Simulation summary

Crystal; Case; Theory; Remark; Quadrupole coupling C_Q of ¹⁷O [MHz]
low-density non-crystalline InGaZnO₄ (mass density 4.75 g/cm³); "O atom (bonded to 1 Ga and 2 Zn; 3.92 Å from the defect) at interstitial H (charge -1; as H on metal; nearest metals Zn at 1.7 Å, In at 1.8 Å, Zn at 2.9 Å, In at 3.2 Å and Ga at 3.3 Å)"; HSE06 on r2SCAN geometries; "such values missed their lab check; a learned potential made the glass; usually not the lowest form at this charge"; 5.21